Task: estimate the r2SCAN result for Mo_{Al} in corundum (Al2O3) (in its lowest form at each charge) (remark: the supercell may bias an open shell's anisotropy; not checked against measurements).
Answer: strain derivative of the defect formation energy, dE_f/dε, for biaxial tension in the (001) plane, q = +1, EF at the VBM -129 meV/% and dE^f/dε under [100] uniaxial tension, charge state +1, EF = EV -45 meV/%

Task: estimate the HISS result for a near-interface N-Si2 dangling bond in the Si3N4/Si(001) system (0.1 Å into the Si from interface 2, total charge +1, reaction: N-H → bare N + H in a nearby bond) (remark: one path at one site in one model; not checked against measurements).
Answer: energy of the transition state relative to the neutral passivated site alone and a hole at the valence edge of Si 3.04 eV

Q: What does ωB97X-D3(BJ) give for the gas-phase oxidative addition Ru(CH3)Cp(CO) + Si2H6 → Ru(SiH3)2(CH3)Cp(CO)?
A: The Si–Si distance of the broken bond in the product is 4.28 angstrom, the residual Mayer bond order of the cleaved Si-Si bond in the product is 0.00, the length of the new ruthenium–silicon bond in the reaction product is 2.38 angstrom, the Mayer bond order (MBO) of the newly formed Ru–Si bond in the product is 0.78 and the Hirshfeld (stockholder) charge of ruthenium in the product is 0.27 e.

Task: estimate the LAK on r2SCAN geometries result for an O atom (bonded to 1 In and 2 Ga at 1.83 to 2.02 Å) in non-crystalline In–Ga–Zn oxide with [In]:[Ga]:[Zn] = 1:4:1 (defect-free, quenched sample 1) (remark: such values missed their lab check; a learned potential made the glass).
Answer: C_Q(¹⁷O) 4.77 MHz

Q: What does PBE0-D3(BJ) on r2SCAN+rVV10 geometries give for the reaction La-O + H2O → La-OH + H-O of one molecule with one La-O bond in non-crystalline La2Si2O7 (mean over 3 typical bonds) (remark: the same calculation in r2SCAN+rVV10 missed its lab check on reaction energies; a learned potential made the glass; the search is unsure in glasses with a metal; many such bonds gave no path; at some sites the attacked bond doesn't fully break)?
A: The E(product) − E(empty glass) − E(free molecule) is -0.14 eV.

Task: estimate the LAK ΔSCF on r2SCAN geometries result for an O atom (neighbours Ga at 1.84 Å (which has 4 O), Ga at 1.84 Å (4 O), Zn at 2.03 Å (4 O); 3.77 Å from the defect) at an O vacancy (charge 0; the missing O was bonded to 1 In and 2 Ga; nearest metals Ga at 1.9 Å, In at 2.2 Å, Ga at 3.0 Å, In at 3.0 Å and Zn at 3.5 Å) in amorphous InGaZnO4 (remark: not checked against measurements; a learned potential made the glass; includes a lasting rearrangement of the glass).
Answer: oxygen 1s core-level binding energy minus its mean value in the film without defects 0.26 eV

Q: What does LAK on r2SCAN geometries give for a Zn atom (bonded to 4 O; 2.92 Å from the defect) at an O vacancy (charge +2; the missing O was bonded to 4 Zn; nearest metals Zn at 1.7 Å, Zn at 2.1 Å, Zn at 2.9 Å, Zn at 2.9 Å and Zn at 3.0 Å) in amorphous In-Zn oxide (In:Zn = 1:5) (remark: such values missed their lab check; a learned potential made the glass)?
A: The ⁶⁷Zn quadrupole coupling C_Q (eQV_zz/h) is 28.1 MHz.

Q: What does PBEsol + Landauer transport give for the Σ83 (735)[11-2] symmetric tilt grain boundary in rock-salt TiC (remark: the same calculation in r2SCAN missed its lab check on pure metals' clean boundaries)?
A: The areal resistance is 16.5 fΩ m², the mean electron reflectivity is 84.3 % and the Landauer conductance per unit cross-sectional area is 0.05097 ×10¹⁵ S/m².

Task: estimate the HSE06 ΔSCF on r2SCAN geometries result for N on O's site next to a vacancy of O in monoclinic HfO2 [P21/c] (charge -1, on the O site with 4 Hf at 2.14 to 2.25 Å, atom: Hf with 5 O at 2.06 to 2.23 Å and 1 N at 2.14 Å, 2.1 Å from the defect) (remark: such values missed their lab check, which had only other elements; the frozen core may make Hf's shifts 10 to 20% too large).
Answer: change in hafnium 4f binding energy from its perfect-crystal value -1.18 eV

Q: What does r2SCAN+rVV10 give for N at the coincidence interface of Ir(111) with two sheets of graphene (one solute atom per 0.83 nm², matched at 13:16 surface cells, rotated by 13.9°, graphene strained by -0.5% and -0.5%) (remark: not checked against measurements; an idealized interface, with no sites tried inside the graphene)?
A: The min E_seg vs. interstitial solute in bulk Ir (E_seg < 0: segregation favored) is -3.04 eV.

Task: estimate the harmonic transition-state theory on RPBE//rev-vdW-DF2 result for the reaction Ru(hfac)2* → Ru(hfac)* + hfac* on Ru(0001) (hfac: hexafluoroacetylacetonate).
Answer: log10 of the forward rate coefficient in s⁻¹ at 200 °C 6.0, log10 of the forward rate coefficient in s⁻¹ at 300 °C 7.4, log10 of the forward rate coefficient in s⁻¹ at 400 °C 8.4 and log₁₀(k_−1/s⁻¹), reverse step, per site with θ = 1 for each reacting adsorbate, T = 300 °C 7.6

Task: estimate the r2SCAN+rVV10 result for an O dangling bond (backed by one Si) near the interface of SiO2 on Si(001) (3.8 Å into the amorphous SiO2 from interface 1, total charge 0, reaction: O-H + H′2 → O-H′ + HH′) (remark: one path at one site in one model; the reactants have a lower arrangement; the same calculation in HSE06 missed its lab check).
Answer: ETS − EIS 2.72 eV and EFS − EIS -0.06 eV

Q: What does transition-state theory on rev-vdW-DF2//r2SCAN+rVV10 give for MoO2Cl2 adsorbed on a full inhibitor layer of butyltrihydroxysilane (bound by Si(nBu)(OH)3 → SiC4H11O3* + ½ H2; 5.6 per nm²), less one molecule per cell, on clean TiN(100) (1.78 nm² cell) (remark: not checked against measurements; it binds more strongly between the inhibitors; with estimated vibrations)?
A: The base-10 logarithm of the rate constant for desorption of the intact molecule in s⁻¹ at 250 °C is 12.4.

Q: What does PBE0-D3(BJ)/SMD//B3LYP-D4 with no outer waters give for the aqueous conversion of [Cu(NO3)2(H2O)2]⁻ (tetrahedral, singlet, ligand bound by 2 O) to [Cu(NO3)2(H2O)]⁻ (T-shaped, singlet, ligand bound by 2 O) (balanced by liquid water; ligand, in any protonation state: nitrate) (remark: not checked against measurements)?
A: The standard free energy change ΔG° at 25 °C is -6.4 kJ mol⁻¹.

Task: estimate the scalar-relativistic MP2 result for an isolated pair of neutral C and Br atoms (lowest electronic state found, relative to the separate atoms) (remark: not checked against measurements).
Answer: pair interaction energy at an interatomic distance of 0.125 Å 9936.5 eV, pair interaction energy at an interatomic distance of 0.15 Å 7157.8 eV, pair interaction energy at an interatomic distance of 0.2 Å 4099.0 eV, pair interaction energy at an interatomic distance of 0.25 Å 2612.8 eV, pair interaction energy at an interatomic distance of 0.3 Å 1791.8 eV and pair interaction energy at an interatomic distance of 0.35 Å 1245.7 eV

Q: What does rev-vdW-DF2 give for Al3Cu2 [P-3m1]?
A: The maximum phonon frequency without non-analytical term correction (NAC) is 350 cm⁻¹, the zero-point vibrational energy (ZPVE) is 0.038 eV/atom and the phonon entropy at 298 K per mole of formula units is 146.4 J/(mol K).